cesium platinum tin telluride (CsPt<sub>5</sub>SnTe<sub>2</sub>) (space group Cmmm, no. 65) was studied in DFT-PBEsol, where its K<sub>0</sub> equals 48 GPa.

calcium lanthanum nitride (Ca<sub>2</sub>LaN<sub>2</sub>) (space group P-3m1, no. 164) was studied in r²SCAN+rVV10, where its K<sub>0</sub> equals 50 GPa.

W<sub>3</sub>TeSe<sub>5</sub> (space group Cm, no. 8) was studied in r²SCAN+rVV10, where its K<sub>0</sub> equals 48 GPa.

Within DFT-r2SCAN, barium copper oxide (BaCu<sub>2</sub>O<sub>4</sub>) (space group Pnma, no. 62) is found to have a K<sub>0</sub> of 59 GPa.